Simulation summary

gas-phase dissociative ionization e⁻ + InCl(NEtMe) → InCl + NEtMe⁺ (rearranged) + 2 e⁻ | r²SCAN-D4//ωB97X-D3(BJ) (remark: not checked against measurements) | thermochemical reaction threshold ΔE(0 K): 5.92 eV
α-quartz SiO<sub>2</sub> in P3<sub>2</sub>21, Mg-on-Si substitution neighboring a Sn-on-Si substitution, M<sub>tot</sub> = 2 μ_B at q = +2, M<sub>tot</sub> = 1 μ_B at q = +1, metastable state at q = +1 | DD-r²SCAN (remark: it has rearranged away from the named sites; the same atoms are lower as another defect; such values missed their lab check) | E<sub>rel</sub> (q = +2, from the q = +1 geometry): 1.65 eV | dimensionless Huang–Rhys coupling constant S for the defect relaxing in charge state +2 from its charge +1 geometry: 40 | 1D effective phonon energy ħΩ, charge +2, +2/+1 CCD: 35 meV | E<sub>rel</sub> (q = +1, from the q = +2 geometry): 1.77 eV | dimensionless Huang–Rhys coupling constant S for the defect relaxing in charge state +1 from its charge +2 geometry: 36 | 1D effective phonon energy ħΩ, charge +1, +2/+1 CCD: 43 meV